DFT results

r2SCAN+U predicts that Cs2BaCu2F7 (I4/mmm) has a formation enthalpy of -2.74 eV atom⁻¹. r2SCAN meta-GGA gives MnFeAlSi (Pmmm) a maximum ρλ over the transport axes of 24.7 ×10⁻¹⁶ Ω m².